ordered Ta0.2Nb0.8Ru(110) slab (space group P4/m, tetragonal), 10.1 Å film by HISS -> WF 4.0 eV
Cs2WBr6 (space group Fm-3m), (110) surface, 11.2 Å film by AM05 -> WF 4.1 eV
TiPd4(110) slab (space group I4/m, tetragonal), 8.7 Å film by r2SCAN+SOC -> WF 4.4 eV
TiCoSi4(11-20) slab (space group R-3m, rhombohedral), 5.4 Å film by SCAN+rVV10 -> WF 4.6 eV
Hf2VC3(10-10) slab (space group P-3m1, trigonal), 5.5 Å film by v2-sregTM -> WF 3.5 eV
Rh2CoSn (space group I4/mmm), (100) surface, 8.0 Å film by MS1 -> WF 4.6 eV
PtAg5, (10-10)-cut slab, about 13 Å thick ({11-20} on the underlying hexagonal axes), with Hg for the outermost Ag by DFT-PBEsol -> WF 4.3 eV
CoPtNi3(110) slab (space group I4mm, tetragonal), 3.6 Å film by DFT-HSE06 -> WF 4.8 eV